| formula | space group | theory | result |
|---|---|---|---|
| rhombohedral Ba4ZrRu3O12 | R-3m | r2SCAN | calculated bandgap 0.33 eV |
| tetragonal Gd4Ni3Bi8 | P-4m2 | r2SCAN | V/N 25.8 Å^3/atom |
| rhombohedral CaHgO2 | R-3m | r2SCAN+rVV10 | V/N 13.8 Å^3/atom |
| tetragonal scheelite BVO | I41/a | r2SCAN | calculated bandgap 2.42 eV |